{"compound": "SiBCN glass (H atomic fraction 8%, model stoichiometry Si28B24N54C8H10)", "system": "reaction B-C + HBr → B-Br + H-C of one molecule with one B-C bond, at one 1.57 Å bond picked as typical, with the attacked B bonded to 2 N and 1 C, and the leaving C to 2 B and 2 Si at angles of 108°, 113° and 114° to the bond, with the molecule beside it, before it reacts", "method": "r2SCAN+rVV10", "remark": "the glass is a bond-switching model", "Bader effective charge of the B being attacked [e]": 2.07, "atoms-in-molecules (AIM) net charge of the leaving carbon [e]": -2.71, "atoms-in-molecules (AIM) net charge of the molecule's bromine [e]": -0.12, "q_Bader(transferred H) [e]": 0.15}